DFT results

| Formula | Case | Functional | Remark | Energy of the activated complex (ref. neutral DB alone, H2(g) and one hole at the Si VB edge) [eV] | E_final − [E(isolated DB⁰) + E(H2, gas) + E(h⁺ at Si VBM)] [eV] |
|---|---|---|---|---|---|
| a Si dangling bond (backed by two O and one Si) near the interface of SiO2 on Si(111) | 1.4 Å into the amorphous SiO2 from interface 1, total charge +1, reaction: Si-H + H in a bond of the channel → bare Si + H2 | HISS | one path at one site in one model; the same calculation in HSE06 missed its lab check | 0.32 | -0.92 |